First-principles data

According to PBEsol, silver incorporated on the zinc sublattice in Mg2ZnO3 [P-3m1] (1 of 4 replaced) has a total spin moment per cell of 0.999 μ_B and a largest local spin magnetic moment μ_spin of 0.428 μ_B.
According to HSE06, a neutral vacant sulfur site (next to 1 Sn and 2 Ta) in a sheet of TiSn2TaS8 (supercell of 36 atoms) has a N(E) within ~0.4 eV of E_F of 0.149 states/eV per atom.
According to r2SCAN, tantalum incorporated on the titanium sublattice in a sheet of titanium disulfide (Ta doping level: 6.25%) has a work function φ of 5.70 eV.
At the v2-sregTM level, the neutral iron self-interstitial in CaRuFeP2 [I-4m2] (supercell of 25 atoms) shows a N(E) within ~0.4 eV of E_F of 0.428 states/eV per atom, a near-E_F spin polarization of -4.54 %, a total spin moment per cell of 1.361 μ_B and a largest local spin magnetic moment μ_spin of 1.155 μ_B.
At the r2SCAN level, La6ZnIn5 [Cmmm] shows a N(E) within ~0.4 eV of E_F of 0.678 states/eV per atom.
At the SG4 level, ScNi5Al4 [P4/mmm] shows a N(E) within ~0.2 eV of E_F of 0.495 states/eV per atom.
According to PBEsol, PdNiIn2Bi [P3m1] has a N(E) within ~0.2 eV of E_F of 0.504 states/eV per atom, a G_Hill of 20.21 GPa, an E_VRH of 56.46 GPa, an elastic modulus C11 of 124.2 GPa, an elastic modulus C12 of 92.34 GPa and an elastic modulus C13 of 74.42 GPa.
At the PBEsol level, a neutral Si interstitial in Y3NiIn3Si2 [P31m] (27-atom cell) shows a N(E) within ~0.4 eV of E_F of 0.473 states/eV per atom.
According to r2SCAN+SOC, neutral interstitial carbon in Ba2Au3Si [Pmm2] (supercell of 24 atoms) has a N(E) within ~0.4 eV of E_F of 0.453 states/eV per atom.
According to PBEsol, a neutral magnesium-on-silver antisite defect in MgAgF4 [P2_1/c] (supercell of 24 atoms) has a mean radial shift ⟨Δr⟩ of the defect's first neighbours (negative if inward) of -0.078 Å and a maximum host-atom displacement Δr_max of 0.342 Å.
At the r2SCAN level, LaAuIn3 [Fmm2] shows an average volume per atom of 25.5 Å^3/atom.
At the PET-OMat-S (machine-learned potential) level, RhPt3Sb8 [R-3] (remark: without LO-TO splitting) shows a highest optical phonon frequency at Γ of 207 cm-1.
At the PET-OMat-S (machine-learned potential) level, W substituting for Mo in Ta2MoPd [P4/mmm] (1 in 8) shows a substitutional energy of 0.24 eV.
According to HSE06, a sheet of ZrSnSe4 [Imm2] (2 layers) (remark: doubtful: this k-mesh is coarse for a metal) has an IP of 5.84 eV.
According to vdW-DF-cx, a neutral zinc-on-magnesium antisite defect (next to 8 Mg and 2 Zn) in BaMg11Zn [P-1] (supercell of 26 atoms) has a N(E) within ~0.4 eV of E_F of 0.461 states/eV per atom.
At the r2SCAN+SOC level, a neutral vacant lanthanum site in La2Ni4P3 [I-4m2] (36-atom cell, μ_i = μ_i(pure element)) (remark: doubtful: it includes the strain energy of another functional's geometry) shows an energy of formation of 4.66 eV.